DFT results

- CpRh(CO)2/purge/CH3CH2I/purge/H2/purge sequence for thermal ALD of Rh on Rh(111), doses: 10 Pa for 2 s then 100 Pa for 10 s then 100 Pa for 10 s, with 5 s purges: a mean-field microkinetic model on RPBE//rev-vdW-DF2 (worse than guessing on published processes) (remark: this model missed its lab check; the model has no sink for the precursor's carbon, so any that stays limits growth; no growth of Rh, with solid C favoured; that may be false, as this functional puts deposition too far uphill; a gap in growth may be false, as a full layer can jam in the model) net Rh GPC at 100 °C 0.00 atoms/nm²